Relaxed structures from a DFT study of an N dangling bond (backed by two Si) near the interface of Si3N4 on the polar faces of GaN

They can include metastable forms and reference structures, such as a clean host or a free molecule. Learned potentials proposed many of the starting structures, and made any amorphous part.

A reaction's end (Ga75H23N146Si50), relaxed in r2SCAN:
294
Lattice="11.4786 0 0 -0.4415 11.4701 0 -0.2932 -0.2245 23.9293" pbc="T T T"
H 7.237 10.307 0.022
N 10.151 1.234 0.446
N 0.023 6.631 0.544
N 9.173 4.406 0.686
N 1.677 0.436 0.841
N 6.983 1.969 0.797
N 3.829 2.717 0.838
N 0.753 3.569 0.837
N 6.122 4.983 0.762
N 2.158 8.86 0.83
N 10.53 9.638 0.782
N 4.292 11.094 0.782
N 3.048 5.779 0.863
N 8.295 7.358 0.926
N 5.255 8.082 0.892
N 7.408 10.408 1.011
Ga 8.728 2.502 1.251
Ga 10.126 7.842 1.345
Ga 9.224 10.975 1.316
Ga 6.519 0.277 1.446
Ga 0.394 1.682 1.359
Ga 5.681 3.175 1.407
Ga 10.941 4.877 1.418
Ga 4.743 6.264 1.411
Ga 1.775 7.032 1.364
Ga 0.833 10.186 1.384
Ga 3.363 0.905 1.455
Ga 2.574 4.089 1.464
Ga 7.836 5.563 1.458
Ga 3.907 9.342 1.491
Ga 6.989 8.618 1.555
N 0.348 1.746 3.337
N 8.788 2.509 3.269
N 10.959 4.836 3.339
N 10.098 7.851 3.308
N 9.213 10.942 3.296
N 6.524 0.201 3.4
N 3.465 0.953 3.406
N 5.644 3.265 3.367
N 2.561 4.007 3.407
N 7.866 5.554 3.378
N 4.806 6.321 3.382
N 1.684 7.094 3.35
N 3.901 9.369 3.411
N 0.807 10.128 3.359
N 6.994 8.617 3.46
Ga 1.673 0.455 3.988
Ga 10.083 1.242 3.99
Ga 7.003 2.001 3.956
Ga 3.892 2.739 4.028
Ga 0.795 3.514 3.998
Ga 9.203 4.272 3.98
Ga 6.093 5.034 4.018
Ga 3.016 5.811 3.982
Ga -0.06 6.606 4.015
Ga 8.344 7.339 4.013
Ga 2.113 8.866 4.02
Ga 10.523 9.651 3.973
Ga 7.447 10.432 4.002
Ga 5.221 8.087 4.054
Ga 4.335 11.162 4.055
N 6.998 1.994 5.927
N 9.208 4.281 5.931
N 3.014 5.81 5.948
N 10.524 9.652 5.932
N 1.68 0.463 5.962
N 10.086 1.23 5.954
N 3.893 2.749 5.98
N 0.802 3.515 5.955
N 6.107 5.038 5.96
N -0.073 6.587 5.962
N 8.337 7.35 5.953
N 5.219 8.101 5.987
N 2.122 8.881 5.969
N 7.447 10.419 5.953
N 4.334 11.166 6
Ga 6.554 0.215 6.594
Ga 3.437 0.973 6.624
Ga 0.372 1.738 6.625
Ga 8.754 2.5 6.581
Ga 5.666 3.25 6.592
Ga 2.568 4.03 6.603
Ga 10.973 4.794 6.592
Ga 7.877 5.559 6.561
Ga 4.776 6.306 6.597
Ga 1.704 7.092 6.593
Ga 10.096 7.883 6.599
Ga 6.997 8.63 6.571
Ga 3.887 9.375 6.608
Ga 0.802 10.157 6.621
Ga 9.21 10.915 6.602
N 8.748 2.506 8.532
N 5.659 3.245 8.544
N 10.988 4.796 8.545
N 7.875 5.573 8.497
N 4.782 6.296 8.544
N 1.71 7.098 8.535
N 10.105 7.912 8.549
N 6.991 8.632 8.513
N 3.886 9.362 8.548
N 6.545 0.201 8.555
N 3.439 0.977 8.585
N 0.382 1.734 8.601
N 2.568 4.027 8.565
N 0.812 10.158 8.595
N 9.211 10.913 8.559
Ga 9.198 4.308 9.127
Ga -0.06 6.608 9.14
Ga 8.33 7.361 9.119
Ga 5.231 8.09 9.138
Ga 10.072 1.232 9.183
Ga 6.985 1.986 9.19
Ga 3.892 2.764 9.219
Ga 6.124 5.026 9.154
Ga 3.007 5.812 9.197
Ga 2.129 8.867 9.225
Ga 7.443 10.401 9.178
Ga 4.318 11.145 9.162
Ga 1.698 0.45 9.289
Ga 0.824 3.519 9.252
Ga 10.54 9.687 9.284
N 9.191 4.348 11.049
N 8.343 7.385 11.034
N 10.041 1.246 11.112
N 6.138 4.998 11.101
N 3.002 5.819 11.142
N -0.064 6.642 11.059
N 5.245 8.058 11.073
N 7.436 10.393 11.14
N 4.283 11.094 11.101
N 6.982 1.964 11.158
N 3.893 2.777 11.187
N 2.144 8.844 11.182
N 1.722 0.439 11.29
N 0.819 3.527 11.257
N 10.553 9.753 11.318
Ga 6.489 0.147 11.708
Ga 8.765 2.571 11.695
Ga 10.951 4.876 11.657
Ga 7.867 5.633 11.715
Ga 4.798 6.265 11.704
Ga 10.088 7.907 11.734
Ga 6.998 8.596 11.704
Ga 3.518 0.974 11.803
Ga 5.676 3.239 11.794
Ga 1.669 7.063 11.819
Ga 3.932 9.286 11.755
Ga 0.316 1.708 11.858
Ga 2.594 4.084 11.93
Ga 9.121 11.008 11.872
Ga 0.924 10.107 12.017
H 4.098 1.147 13.438
H 0.002 1.456 13.373
H 2.337 2.221 13.418
N 6.115 -0.1 13.524
N 8.937 2.958 13.545
N 10.785 5.208 13.587
N 8.077 5.786 13.629
N 5.022 6.121 13.595
N 9.992 7.83 13.632
N 6.984 8.295 13.594
H 1.951 1.653 13.71
N 1.392 7.139 13.74
N 4.052 8.689 13.744
N 5.58 3.169 13.845
N 2.947 4.338 13.807
N 9.023 -0.011 13.926
H -0.025 4.543 14.006
N 1.562 9.826 13.966
H 6.547 3.396 14.103
Si 9.139 4.577 14.08
Si 8.396 7.427 14.15
H 4.261 9.629 14.119
Si 5.495 7.625 14.194
Si 4.563 4.668 14.349
Si -0.226 6.843 14.268
H 0.404 2.663 14.447
Si 5.504 1.265 14.476
Si 2.381 8.34 14.484
H 9.325 10.97 14.472
Si 6.955 11.157 14.614
Si 8.799 1.712 14.698
N 0.536 3.396 15.146
N 7.207 1.359 15.221
Si 2.164 3.913 15.262
Si 0.87 10.581 15.266
N 1.49 0.787 15.526
N 9.189 4.33 15.746
N 10.646 10.626 15.691
N 3.345 2.719 15.827
N 4.623 0.417 15.886
N 10.065 1.832 15.908
N 5.686 7.645 15.906
N 8.461 7.855 15.859
N 6.587 10.167 15.934
N -0.396 6.787 16.018
N 4.699 4.821 16.083
Si 10.594 3.454 16.171
N 2.796 8.038 16.17
Si -0.142 0.791 16.286
Si 3.006 1.158 16.284
H 9.031 5.119 16.359
N 1.941 5.248 16.403
Si 7.031 8.582 16.447
Si 9.795 7.58 16.902
Si 4.367 7.919 16.903
N 1.273 10.014 16.905
Si 5.257 10.854 16.909
H 6.384 2.017 17.028
Si 4.523 3.321 16.959
Si 3.442 5.38 17.203
Si 0.488 5.745 17.156
Si -0.379 10.189 17.313
N 4.241 9.565 17.539
N 11.059 4.2 17.612
Si 2.503 9.159 17.607
N 5.674 2.331 17.698
H 6.799 6.04 17.839
N 2.582 1.338 17.931
N -0.164 0.309 18.009
N 10.29 8.906 17.952
N 9.386 6.428 18.091
N 4.055 6.686 18.101
N 6.845 0.109 18.17
N 3.489 3.981 18.186
N 7.079 8.755 18.16
H 2.03 0.6 18.341
N 0.594 6.738 18.592
H 8.729 2.129 18.652
Si 7.915 5.984 18.796
Si 2.659 2.72 18.934
Si 7.36 10.35 18.882
Si 5.904 1.264 19.141
N 9.627 2.196 19.127
Si 10.049 3.877 19.052
N 8.343 4.418 19.334
N 2.098 8.84 19.341
Si 10.346 0.676 19.427
Si 10.555 6.503 19.376
N 8.965 10.662 19.513
Si 6.492 8.116 19.724
Si 10.097 9.287 19.654
Si 4.267 6.269 19.826
Si 1.595 7.258 19.944
N 4.966 -0.072 19.951
N 1.283 3.018 19.961
N 3.793 2.296 20.127
N 10.915 4.967 20.077
N 5.416 4.894 20.166
N 2.555 5.848 20.271
N 7.488 6.851 20.252
N 9.889 7.76 20.326
N 4.883 7.915 20.276
N 6.627 9.746 20.321
N 6.385 2.467 20.357
Si 7.104 4.028 20.434
N 2.131 0.311 20.511
Si 1.112 4.644 20.612
N -0.039 9.881 20.605
Si 1.707 10.056 20.588
Si 3.765 0.734 20.797
Si 4.883 3.361 20.752
Si 4.77 9.731 20.805
N 10.977 0.929 21.139
Si 1.119 1.591 21.055
H -0.397 10.695 21.12
Si 8.682 7.363 21.475
H 0.157 8.226 21.525
N 0.697 7.361 21.566
N 3.127 9.87 21.681
Si 7.249 10.088 21.919
N 8.353 0.28 22.152
N 7.354 4.292 22.173
N 0.764 4.824 22.322
N 8.193 8.739 22.324
N 4.509 3.632 22.413
N 9.536 6.02 22.367
N 5.519 10.142 22.408
H 7.553 0.817 22.508
N 4.067 0.935 22.474
Si 9.793 1.255 22.502
N 1.665 2.296 22.538
N 10.111 3.029 22.522
H 5.489 6.117 22.561
Si -0.172 6.233 22.651
Si 8.959 4.39 22.837
Si 5.778 4.719 22.941
Si 3.418 2.402 23.045
Si 0.371 3.348 23.044
Si 4.041 10.824 22.961
H 1.923 8.633 23.737
H 10.166 9.399 23.69
H 7.947 7.289 23.844
H 5 7.914 23.801

A reaction's end (Ga75H23N146Si50), relaxed in r2SCAN:
294
Lattice="11.4786 0 0 -0.4415 11.4701 0 -0.2932 -0.2245 23.9293" pbc="T T T"
H 7.245 10.304 0.023
N 10.159 1.229 0.446
N 0.031 6.627 0.544
N 9.181 4.401 0.686
N 1.684 0.431 0.841
N 6.991 1.965 0.797
N 3.836 2.712 0.838
N 0.76 3.564 0.837
N 6.13 4.979 0.763
N 2.166 8.855 0.83
N 10.538 9.634 0.782
N 4.3 11.09 0.782
N 3.055 5.775 0.863
N 8.303 7.354 0.926
N 5.263 8.078 0.892
N 7.416 10.403 1.012
Ga 8.736 2.497 1.251
Ga 10.133 7.838 1.346
Ga 9.231 10.971 1.316
Ga 6.526 0.272 1.447
Ga 0.402 1.677 1.36
Ga 5.689 3.17 1.407
Ga 10.948 4.873 1.418
Ga 4.751 6.26 1.411
Ga 1.782 7.028 1.364
Ga 0.84 10.182 1.385
Ga 3.371 0.901 1.455
Ga 2.581 4.084 1.464
Ga 7.844 5.559 1.458
Ga 3.915 9.337 1.492
Ga 6.997 8.613 1.556
N 0.356 1.742 3.337
N 8.795 2.504 3.269
N 10.967 4.832 3.339
N 10.106 7.846 3.308
N 9.22 10.938 3.296
N 6.531 0.197 3.4
N 3.472 0.949 3.406
N 5.652 3.26 3.368
N 2.569 4.002 3.407
N 7.874 5.549 3.378
N 4.814 6.316 3.382
N 1.692 7.09 3.351
N 3.908 9.364 3.411
N 0.815 10.124 3.36
N 7.001 8.612 3.46
Ga 1.681 0.451 3.988
Ga 10.091 1.237 3.99
Ga 7.011 1.997 3.957
Ga 3.899 2.735 4.029
Ga 0.802 3.509 3.998
Ga 9.21 4.268 3.98
Ga 6.101 5.03 4.018
Ga 3.023 5.807 3.982
Ga -0.053 6.602 4.015
Ga 8.351 7.335 4.013
Ga 2.12 8.862 4.02
Ga 10.531 9.646 3.973
Ga 7.455 10.427 4.002
Ga 5.228 8.083 4.054
Ga 4.342 11.158 4.055
N 7.006 1.99 5.928
N 9.216 4.277 5.932
N 3.021 5.806 5.948
N 10.531 9.647 5.933
N 1.688 0.459 5.963
N 10.094 1.226 5.955
N 3.901 2.745 5.981
N 0.809 3.511 5.955
N 6.115 5.034 5.96
N -0.066 6.583 5.962
N 8.345 7.346 5.954
N 5.227 8.096 5.988
N 2.129 8.877 5.969
N 7.454 10.415 5.953
N 4.342 11.162 6
Ga 6.562 0.211 6.594
Ga 3.445 0.968 6.624
Ga 0.38 1.733 6.625
Ga 8.761 2.495 6.582
Ga 5.673 3.245 6.592
Ga 2.575 4.026 6.603
Ga 10.98 4.789 6.592
Ga 7.885 5.555 6.561
Ga 4.784 6.301 6.598
Ga 1.712 7.087 6.593
Ga 10.104 7.879 6.6
Ga 7.005 8.625 6.572
Ga 3.894 9.371 6.608
Ga 0.809 10.153 6.621
Ga 9.217 10.911 6.603
N 8.755 2.502 8.532
N 5.667 3.24 8.545
N 10.995 4.791 8.545
N 7.882 5.569 8.497
N 4.79 6.292 8.544
N 1.718 7.093 8.535
N 10.112 7.907 8.549
N 6.999 8.627 8.514
N 3.893 9.358 8.548
N 6.553 0.197 8.555
N 3.446 0.972 8.585
N 0.39 1.729 8.601
N 2.576 4.022 8.566
N 0.82 10.153 8.595
N 9.219 10.908 8.56
Ga 9.205 4.303 9.127
Ga -0.053 6.603 9.14
Ga 8.337 7.357 9.12
Ga 5.238 8.085 9.138
Ga 10.079 1.228 9.184
Ga 6.993 1.981 9.19
Ga 3.9 2.76 9.22
Ga 6.131 5.022 9.155
Ga 3.015 5.807 9.198
Ga 2.136 8.863 9.225
Ga 7.45 10.396 9.179
Ga 4.326 11.141 9.162
Ga 1.706 0.445 9.289
Ga 0.832 3.515 9.252
Ga 10.547 9.683 9.285
N 9.198 4.343 11.05
N 8.35 7.381 11.034
N 10.048 1.241 11.113
N 6.146 4.993 11.101
N 3.01 5.816 11.142
N -0.056 6.638 11.059
N 5.252 8.054 11.073
N 7.444 10.389 11.14
N 4.291 11.089 11.101
N 6.99 1.96 11.158
N 3.9 2.773 11.187
N 2.151 8.839 11.182
N 1.73 0.435 11.29
N 0.826 3.523 11.258
N 10.561 9.749 11.318
Ga 6.497 0.143 11.709
Ga 8.772 2.567 11.695
Ga 10.958 4.871 11.658
Ga 7.874 5.629 11.715
Ga 4.806 6.261 11.704
Ga 10.095 7.902 11.734
Ga 7.006 8.592 11.704
Ga 3.526 0.97 11.802
Ga 5.683 3.234 11.794
Ga 1.676 7.059 11.82
Ga 3.94 9.282 11.756
Ga 0.323 1.704 11.858
Ga 2.602 4.081 11.93
Ga 9.128 11.004 11.873
Ga 0.931 10.103 12.017
H 4.106 1.141 13.44
H 0.014 1.451 13.373
H 2.35 2.218 13.42
N 6.123 -0.104 13.525
N 8.945 2.953 13.546
N 10.792 5.204 13.588
N 8.085 5.781 13.629
N 5.029 6.117 13.596
N 10 7.825 13.632
N 6.991 8.29 13.594
H 1.958 1.649 13.704
N 1.4 7.134 13.741
N 4.059 8.685 13.745
N 5.588 3.164 13.846
N 2.955 4.333 13.807
N 9.031 -0.015 13.927
H -0.018 4.538 14.006
N 1.569 9.821 13.966
H 6.554 3.393 14.104
Si 9.146 4.573 14.081
H 4.268 9.625 14.119
Si 8.403 7.422 14.151
Si 5.502 7.621 14.195
Si 4.571 4.664 14.35
Si -0.219 6.838 14.268
H 0.411 2.659 14.447
Si 5.512 1.261 14.476
Si 2.388 8.336 14.485
H 9.333 10.965 14.474
Si 6.963 11.153 14.615
Si 8.807 1.708 14.699
N 0.543 3.392 15.146
N 7.215 1.354 15.222
Si 2.171 3.909 15.263
Si 0.877 10.576 15.267
N 1.497 0.783 15.527
N 9.196 4.325 15.747
N 10.653 10.621 15.691
N 3.352 2.715 15.827
N 4.63 0.413 15.886
N 10.073 1.827 15.909
N 5.693 7.641 15.907
N 8.469 7.85 15.86
N 6.594 10.162 15.935
N -0.388 6.783 16.019
N 4.706 4.817 16.084
Si 10.601 3.449 16.172
N 2.804 8.034 16.171
Si -0.134 0.787 16.287
Si 3.013 1.154 16.284
H 9.038 5.114 16.36
N 1.949 5.244 16.403
Si 7.039 8.577 16.448
Si 9.803 7.575 16.903
Si 4.375 7.914 16.903
N 1.28 10.01 16.906
Si 5.264 10.85 16.91
H 6.391 2.012 17.028
Si 4.531 3.317 16.959
Si 3.449 5.376 17.203
Si 0.496 5.74 17.157
Si -0.371 10.185 17.313
N 4.248 9.56 17.54
N 11.066 4.196 17.613
Si 2.511 9.154 17.608
N 5.681 2.326 17.698
H 6.807 6.035 17.839
N 2.59 1.333 17.931
N -0.157 0.305 18.01
N 10.298 8.902 17.953
N 9.394 6.424 18.092
N 4.063 6.682 18.101
N 6.852 0.105 18.17
N 3.496 3.977 18.186
N 7.086 8.751 18.16
H 2.04 0.594 18.343
H 8.74 2.125 18.646
N 0.602 6.734 18.593
Si 7.923 5.979 18.797
Si 2.667 2.716 18.934
Si 7.367 10.346 18.883
Si 5.911 1.259 19.141
N 9.635 2.192 19.126
Si 10.057 3.872 19.052
N 8.351 4.413 19.335
N 2.105 8.836 19.342
Si 10.353 0.672 19.427
Si 10.563 6.499 19.377
N 8.973 10.658 19.514
Si 6.499 8.111 19.725
Si 10.105 9.282 19.655
Si 4.275 6.264 19.826
Si 1.603 7.254 19.945
N 4.973 -0.076 19.952
N 1.291 3.013 19.962
N 3.802 2.291 20.127
N 10.923 4.963 20.078
N 5.424 4.89 20.166
N 2.563 5.844 20.271
N 7.496 6.846 20.253
N 9.897 7.756 20.327
N 4.891 7.91 20.277
N 6.635 9.742 20.321
N 6.393 2.462 20.357
Si 7.112 4.024 20.434
N 2.139 0.306 20.512
Si 1.12 4.639 20.612
N -0.031 9.876 20.606
Si 1.715 10.051 20.589
Si 3.773 0.73 20.797
Si 4.891 3.356 20.753
Si 4.778 9.727 20.806
N 10.985 0.925 21.14
Si 1.127 1.587 21.055
H -0.39 10.692 21.12
Si 8.69 7.359 21.476
H 0.165 8.221 21.525
N 0.705 7.356 21.566
N 3.135 9.865 21.682
Si 7.257 10.084 21.919
N 8.361 0.275 22.153
N 7.361 4.287 22.174
N 0.772 4.819 22.323
N 8.201 8.735 22.325
N 4.516 3.627 22.413
N 9.544 6.015 22.367
N 5.527 10.138 22.408
H 7.561 0.811 22.511
N 4.075 0.93 22.474
Si 9.801 1.25 22.503
N 1.672 2.292 22.538
N 10.118 3.025 22.523
H 5.496 6.112 22.562
Si -0.164 6.228 22.651
Si 8.966 4.386 22.838
Si 5.785 4.714 22.941
Si 3.426 2.398 23.046
Si 0.378 3.343 23.044
Si 4.048 10.819 22.961
H 1.931 8.629 23.738
H 10.173 9.395 23.69
H 7.955 7.285 23.845
H 5.007 7.909 23.801

A reaction's end (Ga75H23N146Si50), relaxed in HSE06:
294
Lattice="11.4786 0 0 -0.4415 11.4701 0 -0.2932 -0.2245 23.9293" pbc="T T T"
H 7.24 10.303 0.023
N 10.153 1.234 0.446
N 0.021 6.631 0.538
N 9.174 4.407 0.683
N 6.986 1.968 0.817
N 3.83 2.717 0.835
N 0.754 3.569 0.833
N 6.123 4.983 0.759
N 2.158 8.861 0.838
N 10.53 9.639 0.79
N 4.295 11.091 0.776
N 1.678 0.436 0.861
N 3.047 5.779 0.884
N 8.298 7.36 0.928
N 5.257 8.081 0.899
N 7.41 10.405 1.011
Ga 8.731 2.502 1.252
Ga 9.223 10.975 1.32
Ga 6.521 0.273 1.448
Ga 0.395 1.685 1.361
Ga 5.682 3.176 1.407
Ga 10.943 4.877 1.412
Ga 4.745 6.264 1.415
Ga 1.772 7.033 1.366
Ga 10.127 7.842 1.35
Ga 0.833 10.186 1.395
Ga 3.368 0.905 1.453
Ga 2.574 4.085 1.465
Ga 7.837 5.564 1.454
Ga 3.908 9.341 1.494
Ga 6.991 8.617 1.561
N 0.347 1.747 3.339
N 8.79 2.509 3.271
N 10.96 4.836 3.335
N 10.099 7.85 3.313
N 9.213 10.942 3.3
N 6.525 0.198 3.402
N 3.468 0.952 3.406
N 5.645 3.265 3.369
N 2.561 4.004 3.408
N 7.868 5.553 3.376
N 4.808 6.32 3.386
N 1.683 7.094 3.353
N 3.902 9.368 3.414
N 0.807 10.127 3.367
N 6.996 8.616 3.464
Ga 1.675 0.456 3.986
Ga 10.084 1.242 3.992
Ga 7.004 2 3.953
Ga 3.893 2.738 4.029
Ga 0.794 3.514 3.998
Ga 9.204 4.272 3.979
Ga 6.095 5.033 4.019
Ga 3.016 5.81 3.979
Ga -0.06 6.604 4.016
Ga 8.344 7.338 4.015
Ga 2.114 8.865 4.023
Ga 10.523 9.65 3.977
Ga 7.448 10.431 4.006
Ga 5.222 8.087 4.057
Ga 4.336 11.162 4.058
N 6.999 1.992 5.927
N 9.209 4.28 5.931
N 3.014 5.809 5.947
N 10.523 9.65 5.936
N 1.681 0.463 5.962
N 10.087 1.229 5.956
N 3.894 2.748 5.981
N 0.802 3.515 5.955
N 6.109 5.037 5.961
N -0.073 6.586 5.964
N 8.338 7.348 5.956
N 5.22 8.1 5.99
N 2.123 8.88 5.972
N 7.447 10.418 5.957
N 4.335 11.165 6.002
Ga 6.555 0.214 6.595
Ga 3.439 0.971 6.624
Ga 0.374 1.736 6.624
Ga 8.754 2.499 6.581
Ga 5.667 3.248 6.591
Ga 2.569 4.029 6.601
Ga 10.973 4.793 6.592
Ga 7.878 5.558 6.562
Ga 4.777 6.304 6.597
Ga 1.705 7.09 6.593
Ga 10.097 7.882 6.601
Ga 6.998 8.628 6.574
Ga 3.888 9.374 6.61
Ga 0.802 10.156 6.621
Ga 9.21 10.914 6.605
N 8.748 2.505 8.532
N 5.66 3.243 8.544
N 10.987 4.795 8.546
N 7.875 5.571 8.499
N 4.782 6.294 8.544
N 1.71 7.095 8.536
N 6.992 8.63 8.516
N 3.887 9.36 8.55
N 6.546 0.199 8.556
N 3.441 0.974 8.585
N 0.383 1.732 8.6
N 2.569 4.025 8.564
N 10.104 7.909 8.551
N 0.812 10.156 8.596
N 9.211 10.911 8.562
Ga 9.198 4.305 9.127
Ga -0.06 6.606 9.141
Ga 8.329 7.359 9.121
Ga 5.231 8.087 9.139
Ga 10.073 1.231 9.181
Ga 6.986 1.984 9.189
Ga 3.893 2.762 9.217
Ga 0.825 3.518 9.248
Ga 6.124 5.024 9.155
Ga 3.008 5.81 9.198
Ga 2.129 8.865 9.223
Ga 7.443 10.399 9.181
Ga 4.32 11.143 9.164
Ga 1.7 0.448 9.287
Ga 10.54 9.685 9.285
N 8.342 7.382 11.035
N 10.042 1.244 11.111
N 9.192 4.345 11.05
N 6.139 4.993 11.102
N 3.002 5.818 11.143
N -0.065 6.639 11.06
N 5.245 8.053 11.075
N 7.436 10.391 11.144
N 4.286 11.089 11.103
N 6.982 1.963 11.156
N 3.893 2.774 11.185
N 2.143 8.841 11.181
N 1.725 0.436 11.287
N 0.82 3.528 11.251
N 10.552 9.75 11.319
Ga 6.489 0.147 11.71
Ga 8.765 2.568 11.694
Ga 10.951 4.873 11.656
Ga 7.868 5.629 11.714
Ga 4.799 6.259 11.706
Ga 10.086 7.903 11.735
Ga 6.997 8.591 11.706
Ga 3.52 0.971 11.802
Ga 0.321 1.709 11.849
Ga 5.674 3.234 11.792
Ga 1.667 7.062 11.819
Ga 3.931 9.281 11.753
Ga 2.595 4.082 11.925
Ga 9.122 11.008 11.869
Ga 0.924 10.106 12.014
H 4.083 1.142 13.44
H 0.011 1.459 13.372
H 2.355 2.234 13.436
N 6.117 -0.08 13.528
N 8.937 2.956 13.545
N 10.788 5.203 13.588
N 8.08 5.779 13.627
N 5.025 6.108 13.598
N 9.987 7.821 13.632
N 6.98 8.283 13.596
H 1.934 1.67 13.688
N 1.386 7.142 13.74
N 4.049 8.68 13.743
N 2.944 4.335 13.807
N 9.021 -0.003 13.933
N 5.575 3.156 13.852
H -0.027 4.539 14.011
N 1.56 9.824 13.966
H 6.538 3.386 14.108
Si 9.145 4.574 14.077
H 4.261 9.615 14.12
Si 8.393 7.417 14.151
Si 5.491 7.614 14.193
Si -0.231 6.839 14.267
Si 4.557 4.659 14.354
Si 5.511 1.277 14.484
H 0.412 2.66 14.461
Si 2.376 8.341 14.484
H 9.321 10.98 14.48
Si 6.953 11.17 14.619
Si 8.804 1.716 14.703
N 7.212 1.365 15.23
N 0.54 3.398 15.153
Si 2.165 3.919 15.268
Si 0.874 10.582 15.268
N 1.495 0.788 15.529
N 9.193 4.327 15.742
N 10.652 10.632 15.689
N 3.345 2.726 15.828
N 4.627 0.43 15.886
N 10.074 1.834 15.907
N 5.684 7.645 15.905
N 8.457 7.851 15.859
N 6.585 10.171 15.933
N -0.402 6.783 16.016
N 4.689 4.821 16.087
Si 10.597 3.456 16.17
N 2.796 8.04 16.171
Si -0.133 0.794 16.285
Si 3.009 1.164 16.285
H 9.032 5.112 16.356
N 1.936 5.249 16.409
Si 7.027 8.584 16.441
Si 9.793 7.578 16.901
Si 4.368 7.923 16.901
N 1.272 10.015 16.903
Si 5.258 10.86 16.908
H 6.37 2.01 17.029
Si 4.516 3.323 16.964
Si 3.436 5.383 17.205
Si 0.477 5.745 17.156
Si -0.378 10.191 17.31
N 4.237 9.569 17.529
N 11.053 4.208 17.612
Si 2.503 9.157 17.601
N 5.662 2.326 17.697
H 6.799 6.049 17.845
N 2.579 1.347 17.928
N 10.289 8.906 17.945
N -0.162 0.31 18.007
N 9.389 6.427 18.092
N 4.053 6.691 18.099
N 6.833 0.112 18.17
N 3.49 3.987 18.192
N 7.075 8.76 18.155
H 2.027 0.61 18.337
N 0.59 6.742 18.588
H 8.727 2.139 18.68
Si 7.919 5.989 18.799
Si 2.664 2.721 18.938
Si 7.354 10.355 18.875
Si 5.89 1.27 19.141
N 9.637 2.204 19.124
Si 10.05 3.886 19.05
N 8.345 4.424 19.339
N 2.1 8.84 19.334
Si 10.35 0.68 19.425
Si 10.556 6.509 19.377
N 8.963 10.668 19.503
Si 10.094 9.292 19.643
Si 6.491 8.119 19.718
Si 4.266 6.273 19.821
Si 1.592 7.259 19.935
N 4.968 -0.072 19.951
N 1.29 3.025 19.965
N 3.802 2.288 20.124
N 10.92 4.973 20.076
N 5.415 4.9 20.175
N 6.384 2.477 20.349
N 2.553 5.854 20.266
N 7.487 6.854 20.25
N 9.885 7.768 20.322
N 4.884 7.92 20.269
N 6.627 9.749 20.315
Si 7.099 4.041 20.433
N 2.129 0.314 20.505
Si 1.115 4.652 20.61
N -0.037 9.885 20.588
Si 1.709 10.058 20.575
Si 3.763 0.726 20.799
Si 4.885 3.359 20.752
Si 4.773 9.738 20.798
N 10.981 0.931 21.139
Si 1.123 1.597 21.051
H -0.392 10.699 21.102
N 0.686 7.357 21.547
Si 8.679 7.367 21.47
H 0.141 8.217 21.497
N 3.131 9.884 21.667
Si 7.252 10.087 21.913
N 8.362 0.274 22.155
N 7.354 4.294 22.171
N 0.763 4.825 22.319
N 8.187 8.736 22.322
N 4.51 3.627 22.412
N 9.534 6.021 22.361
N 5.521 10.144 22.399
H 7.56 0.815 22.494
N 4.064 0.933 22.474
Si 9.799 1.253 22.506
N 1.666 2.299 22.536
N 10.112 3.028 22.525
H 5.482 6.112 22.56
Si -0.178 6.23 22.641
Si 8.96 4.391 22.836
Si 5.778 4.715 22.936
Si 3.418 2.402 23.042
Si 0.37 3.349 23.04
Si 4.044 10.825 22.954
H 1.92 8.638 23.747
H 10.169 9.399 23.701
H 7.954 7.296 23.849
H 5.004 7.912 23.811
